DFT results

Ag3 F6 Tl1 (P2$_{1}$/c) / r2SCAN+rVV10 / D$_{calc}$: 7.23 g/cc / energy relative to competing phases: 40 meV/atom / cohesive energy per atom: 3.23 eV per atom
Ba2 Cu1 P2 (C2/m) / vdW-DF-cx / D$_{calc}$: 4.97 g/cc / N(E$_{F}$): 0.24 per eV per atom
Al4 C5 Si2 (P2$_{1}$/c) / DFT (r2SCAN) / D$_{calc}$: 3.08 g/cc / energy relative to competing phases: 26 meV/atom / cohesive energy per atom: 5.84 eV per atom
Hf2 La1 N4 Nb1 (R$\bar{3}$m) / DFT-PBEsol / D$_{calc}$: 10.82 g/cc / energy relative to competing phases: 53 meV/atom / N(E$_{F}$): 0.35 per eV per atom
NaBiMg2ZnTe5 (R3m) / rev-vdW-DF2 / D$_{calc}$: 4.99 g/cc
Ga2 N1 (Cm) / DFT (r2SCAN) / D$_{calc}$: 6.07 g/cc / cohesive energy per atom: 3.83 eV per atom / N(E$_{F}$): 0.124 per eV per atom
Mg1 Te1 (F$\bar{4}$3m) / DFT (r2SCAN) / D$_{calc}$: 3.73 g/cc / energy relative to competing phases: -525 meV/atom / cohesive energy per atom: 3.05 eV per atom [experiment: Mg1 Te1 (phase not stated): cohesive energy = 2.86 eV per atom (heats of formation); Mg1 Te1 (wurtzite, P63mc): density = 3.85 g/cm³]
Au1 Bi1 Ca2 (P2$_{1}$/m) / DFT (r2SCAN) / D$_{calc}$: 7.07 g/cc / energy relative to competing phases: 4 meV/atom / cohesive energy per atom: 3.44 eV per atom